compound	space group	system	method	remark	result
MgZnS2 (magnesium zinc sulfide)	#115	Mg antisite on the Zn site (Mg_Zn), under the most favorable growth conditions for the defect	r2SCAN with HSE06 band edges	-	charge-state +2 formation energy (E_F at the VB maximum) 0.99 eV; charge-state 0 formation energy (E_F at the VB maximum) 0.00 eV
GaAl7N8	Cm	Er on Ga's site, in the growth that favours it most	r2SCAN with HSE06 band edges	-	charge-state +1 formation energy (E_F at the VB maximum) 1.59 eV; charge-state 0 formation energy (E_F at the VB maximum) 2.00 eV; charge-state -1 formation energy (E_F at the VB maximum) 7.75 eV
ScPSe3S	P-1	Se vacancy, site 2i at 0.12 0.54 0.79, in the growth that favours it most	r2SCAN+rVV10 with HSE06 band edges	further charges may be stable	charge-state +2 formation energy (E_F at the VB maximum) 0.25 eV; charge-state +1 formation energy (E_F at the VB maximum) 0.41 eV; charge-state 0 formation energy (E_F at the VB maximum) 0.96 eV
CaCu2S2	P-3m1	N on S's site, in the growth that favours it most	r2SCAN with HSE06 band edges	-	charge-state 0 formation energy (E_F at the VB maximum) 3.77 eV; charge-state -1 formation energy (E_F at the VB maximum) 3.83 eV
As1 Na3 S3	#198	S-site F (F_S), under the most favorable growth conditions for the defect	r2SCAN with HSE06 band edges	-	charge-state +1 formation energy (E_F at the VB maximum) -0.05 eV; charge-state 0 formation energy (E_F at the VB maximum) 1.34 eV; charge-state -1 formation energy (E_F at the VB maximum) 3.64 eV
Ag1 Cu1 Hg1 S4 Si1	#82	missing Hg atom (v_Hg), under the most favorable growth conditions for the defect	r2SCAN with HSE06 band edges	further charges may be stable	charge-state +2 formation energy (E_F at the VB maximum) 2.10 eV; charge-state +1 formation energy (E_F at the VB maximum) 2.36 eV; charge-state 0 formation energy (E_F at the VB maximum) 2.30 eV; charge-state -1 formation energy (E_F at the VB maximum) 2.33 eV; charge-state -2 formation energy (E_F at the VB maximum) 2.67 eV
LuBiO3 (lutetium bismuth oxide)	#15	O-site F (F_O), 8f site at (0.15, 0.04, 0.83), most favorable growth conditions for the defect	r2SCAN with HSE06 band edges	further charges may be stable	charge-state +1 formation energy (E_F at the VB maximum) -2.14 eV
Ge8 S1 Se7	#2	Ge-site Co (Co_Ge), 2i, frac. coords. 0.33 0.73 0.63, growth conditions minimizing the defect's E_form	r2SCAN+rVV10 with HSE06 band edges	-	charge-state +1 formation energy (E_F at the VB maximum) 2.16 eV; charge-state 0 formation energy (E_F at the VB maximum) 1.51 eV; charge-state -1 formation energy (E_F at the VB maximum) 2.18 eV
CaMgSe2 (calcium magnesium selenide)	#166	Mg-site Li (Li_Mg), under the most favorable growth conditions for the defect	r2SCAN with HSE06 band edges	further charges may be stable	charge-state 0 formation energy (E_F at the VB maximum) 1.12 eV; charge-state -1 formation energy (E_F at the VB maximum) 1.20 eV
BiGaIr2S6 (bismuth gallium iridium sulfide)	#11	interstitial H atom (H_i), under the most favorable growth conditions for the defect	r2SCAN with HSE06 band edges	-	charge-state +1 formation energy (E_F at the VB maximum) 0.71 eV; charge-state -1 formation energy (E_F at the VB maximum) 2.74 eV
ScAl3N4 (scandium aluminum nitride)	#8	missing Sc atom (v_Sc), under the most favorable growth conditions for the defect	r2SCAN with HSE06 band edges	further charges may be stable	charge-state -3 formation energy (E_F at the VB maximum) 14.03 eV
tetragonal double perovskite Sr2GaSbO6	-	missing Sr atom (v_Sr), under the most favorable growth conditions for the defect	r2SCAN with HSE06 band edges	-	charge-state +2 formation energy (E_F at the VB maximum) 4.46 eV; charge-state -1 formation energy (E_F at the VB maximum) 5.49 eV; charge-state -2 formation energy (E_F at the VB maximum) 6.52 eV